| Formula | Space group | Functional | Result |
|---|---|---|---|
| hexagonal RhZrSi | P-62m, No. 189 | r²SCAN | mean Bader charge (Zr) 1.63 e; mean Bader charge (Rh) -1.06 e; mean Bader charge (Si) -0.57 e |
| Rb2Sb4S7 | P-1 | HSE06 | calculated band gap 2.75 eV |
| cubic AlCo6La12 | Im-3, No. 204 | r2SCAN + spin-orbit coupling | magnetic anisotropy constant 0.10 MJ/m³; magnetic anisotropy energy 0.056 meV per magnetic atom |
| Ba2ZnSbO6 | Fm-3m | r²SCAN | net moment 0.10 μB/atom |
| tetragonal Ir9CoFe2 | P4/mmm, No. 123 | r²SCAN | volume 13.7 Å³/atom |
| triclinic InZn2F8 | P-1, No. 2 | r2SCAN+rVV10 shifted to the HSE06 gap | refractive index at 589 nm (at 22° from a) 1.52; refractive index at 589 nm (at 43° from b) 1.50; refractive index at 589 nm (at 29° from c) 2.25 |
| CsRbSn2Bi2 | P3m1 | r2SCAN+rVV10 | distance to the next valence band 0.59 eV |
| tetragonal Ni4Ti2ZrSb4 | I-42m, No. 121 | r2SCAN shifted to the HSE06 gap | calculated onset above band gap 0.48 eV; onset of direct absorption at 10 per μm 1.67 eV; direct absorption at 589 nm 57 per μm; efficiency of an ideal solar cell 0.5 μm thick by direct absorption 19.1 % |